orthorhombic Cd₂Ba (Imma) by r²SCAN+rVV10 -> width of the spectral range with hyperbolic behavior 0.00 eV, chroma √(a*² + b*²) 6, L* 82, colour coordinate a* -2, CIELAB b* 6, lowest principal plasma energy 2.72 eV
PbCl4 (P-43m) by r²SCAN+rVV10 -> net spin moment 0.00 μB per atom
rhombohedral InKO₂ (R3̄m) by r2SCAN -> ε∞ 3.60, lowest optical phonon frequency 116 1/cm, top of the phonon spectrum at Γ with the LO–TO correction applied 523 1/cm, total width of the hyperbolic bands 114 1/cm
rhombohedral ReGdLiH₆ (R3m) by r2SCAN -> frequency of the highest optical mode at q = 0 neglecting LO–TO splitting 1928 1/cm, lowest optical phonon frequency 116 1/cm, frequency ω for in-phase motion of hydrogen and its periodic copies 1150 1/cm
trigonal Ag₃KS₂ (P3̄m1), element: K by r²SCAN, harmonic -> r2SCAN rms vibrational amplitude of K per Cartesian direction at 298 K 0.235 angstrom
rhombohedral K₂ICl₃ (R3̄m) by PBE -> atomic volume 38.7 Å^3/atom
tetragonal Pd₂RaP₂ (P4/mmm) by r2SCAN -> calculated VBM–CBM gap 0.00 eV
LiBa(CO3)F (P-6) by r2SCAN -> atomic volume 13.0 Å^3/atom